DFT results

| formula | symmetry | method | magnetic moment per atom [μB/atom] |
|---|---|---|---|
| LaLuMn$_{4}$Ge$_{4}$ | P4/mmm, No. 123 | DFT-r2SCAN | 0.00 |
| Mg$_{3}$GePo$_{4}$ | Pm$\bar{3}$m, No. 221 | DFT-r2SCAN | 0.00 |